Simulation summary

formula	space group	case	method	remark	result
clean Ir(111)	-	band of the rock of CH3 bonded to N (the 2nd highest in wavenumber of 3 such; one mode per cell) at the reacting site before the step SiMe3* → SiMe2* + Me* (earlier: SiMe3(NMe2) dissociates at its bond to NMe2), 1.0 nm² per periodic cell	r2SCAN+rVV10	not checked against measurements	infrared intensity (per cell, field normal to the surface) 0.0 km/mol
hydroxylated anatase TiO2 (001) facet with 4.7 singly coordinated OH groups per nm²	-	C atom (in CH3O; bonded to 3 H and O) of the adsorbed product of the step OH* + MeOH → OMe* + H2O, coverage = 0.78/nm2	r2SCAN ΔSCF on r2SCAN+rVV10 geometries	not checked against measurements; the real surface's full reconstruction is left out; the product may have lower forms	core-level C 1s binding-energy shift (relative to C bonded to 3 H and O in gaseous MeOH) -0.84 eV; initial-state part of the C 1s shift (relative to C bonded to 3 H and O in gaseous MeOH) 0.89 eV; final-state (screening) part of the C 1s shift (relative to C bonded to 3 H and O in gaseous MeOH) -1.73 eV
amorphous La2O3 network	-	reaction La-O + HBr → La-Br + H-O of one molecule with one La-O bond, one typical site: 2.41 Å bond, attacked La with 6 O neighbors, leaving O with 4 La neighbors, angles to the bond 95°, 98° and 110°	PBE0-D3(BJ) on r2SCAN+rVV10 geometries	a learned potential made the glass	calculated gap of the cell at Γ (before the molecule comes) 5.65 eV
a single In adatom on bare wurtzite ZnO(10-10)	-	-	r2SCAN+rVV10	this method missed its lab check on barriers; may depend on the cell and k-mesh	hopping diffusion barrier in the easiest direction 0.267 eV; hopping diffusion barrier in the second easiest direction 1.219 eV
cubic carbon (C)	Fd-3m, cubic	H interstitial at the Lomer dislocation, Burgers vector 1/2⟨110⟩, line along ⟨110⟩, glide plane (001), core structure: 5/7 ring, one defect per 10.1 Å of line	DFT (r2SCAN)	this method missed its lab check in Si; the crystal between the cell's cores is strongly sheared	binding energy to the dislocation (positive if they attract, Fermi level 0.05 eV above the valence band) 3.22 eV; binding energy to the dislocation (positive if they attract, Fermi level 3.5 eV above the valence band) 4.84 eV
interstitial F in a stack of monoclinic HfO2(001) between TiN(111) electrodes	-	1.3 Å from the electrode's outer plane at interface 1, 6.3×10¹³ per cm²	LAK	one site in one model; only its sign was checked against measurements	shift of the electron barrier (positive if the effective work function rises) -0.07 eV
non-polar Pbcn phase of Hf0.5Zr0.5O2 with 3.12% of the cations replaced by Mg and 3.12% by W	-	fully relaxed, single Hf15Zr15MgWO64 SQS	r2SCAN+rVV10	-	volume per cation site 36.44 Å³
bare Pt(111)	-	ordered monolayer of the carboxylic acid C12H24O2 (R-COOH → RCOO* + ½ H2, R = undecyl)	rev-vdW-DF2	this kind of calculation missed its lab check	packing density with the lowest energy per molecule (out of 3.75, 4.28 and 5) 3.75 molecules/nm²
amorphous LaAlO3 network	-	reaction La-O + H2 → La-H + H-O of one molecule with one La-O bond, one representative site: d(La–O) = 2.5 Å, attacked La neighbors 8 O, leaving O neighbors 1 Al + 3 La, ∠La–O–X = 92°, 98°, 104° from this bond	transition-state theory on r2SCAN+rVV10	not checked against measurements; a learned potential made the glass; other bonds change too; includes the molecule's move from another atom, where it may react more easily; leaves out any barrier to the bond's final parting; no tunnelling or back reaction	log10 of the prefactor in s⁻¹ (including the zero-point term, 25 °C) 13.1; log10 of the prefactor in s⁻¹ (including the zero-point term, 400 °C) 13.0; log10 of the prefactor in s⁻¹ (including the zero-point term, 900 °C) 12.9
initially bare Si(100), with buckled dimers (p(2×2)), after adding 13.5 F per nm²	-	one impact of a neutral 25 eV He atom, incident along the normal, aimed at a point 0.1 Å from the highest Si atom, on a line that passes 1.30 Å from F 0.8 Å above the top and 1.50 Å from F 0.6 Å above the top, slab at 0 K	RPBE molecular dynamics	not checked against measurements; the pseudopotentials make the closest collision's repulsion too low; one trajectory, not a mean	greatest depth of the He (below the host's highest atom, negative above it) -0.77 Å; greatest recoil energy of any of the slab's atoms 6.93 eV
hydroxylated m-HfO2(-111) with 2.3 terminal and 2.3 bridging OH groups per nm²	-	reaction O-H* + O-Zr(C5H5)(NMe2)2* → (O)2Zr(C5H5)(NMe2)* + HNMe2 (later ligand exchange; following O-H* + ZrCp(NMe2)3 → O-Zr(C5H5)(NMe2)2* + HNMe2; the grafted Zr is bonded to two O of the surface), in-plane supercell area 1.31 nm²	RPBE//r2SCAN+rVV10	not checked against measurements	reaction energy (to the separated products) -0.09 eV; reaction energy (to the separated products, at the best site found) -0.45 eV; reaction energy (to the adsorbed products, before desorption) 0.40 eV; desorption energy of the gaseous product -0.49 eV
cubic copper (Cu)	Fm-3m, cubic	random substitution of copper by rhodium, defect-to-lattice-site ratio 2.9:100, frozen ions, orientationally averaged	PBEsol + Kubo-Greenwood	-	residual resistivity 9.6 μΩ cm; residual resistivity per defect concentration 3.3 μΩ cm per % of sites
single cobalt adatom on Ru(0001) whose surface layer is a quarter Cu	-	-	DFT (PBEsol)	not checked against measurements; the added element's arrangement is assumed	hopping diffusion barrier in the easiest direction 0.793 eV
a shorted capacitor of polar (Pca21) Hf0.5Zr0.5O2 (001) between Ti-ended TiB2(0001) electrodes	-	8 cation planes thick, ordered alloy, AlB2-type TiB2 strained to fit the film, abrupt single-domain model, polarization counted from cubic fluorite	spin-polarized r2SCAN+rVV10 on geometries relaxed without spin	the same calculation in HSE06 missed its lab check; a band edge is near the Fermi level in r2SCAN+rVV10, so carriers may spill into the film; electrons in the film probably pin an interface's barrier	electron barrier (interface that the polarization points toward) 0.11 eV
alpha-Al2O3	R-3c	Te on O's site, net spin 1 μB at charge +3 and 0 μB at charge +2, in a metastable form at charge +2	HISS	one charge is never the lowest (negative U); such values missed their lab check	emission width at 0 K (electron capture at charge +3) 0.68 eV; emission width at 0 K (hole capture at charge +2) 0.66 eV
aqueous-phase silicon–nitrogen bond hydrolysis assisted by H3PO4 in silicon nitride modeled as the Si(NHSiH3)F2-NHSiH3 cluster	-	3 additional explicit water molecules, 1 M etchant, associative mechanism	PBE0-D3(BJ)/SMD//B3LYP-D4	this method missed its lab check	Gibbs energy of the first intermediate relative to the separated reactants (adduct, 25 °C) 20.9 kJ/mol